1. triclinic CrNi2S4 (P-1, no. 2), on the lattice of CrV2S4: HSE06 magnetic moment 0.4 μB per atom